Calculated properties

Within r2SCAN+rVV10, Ba4Sn2O (P21/m) is found to have a formation energy of -1.3 eV/atom.